Calculated properties

H2MnP2O7 in C2/c, Au substituting for Mn, 1 in 4; r2SCAN meta-GGA; total magnetic moment per cell: 14 μB; highest spin moment of any atom: 4.269 μB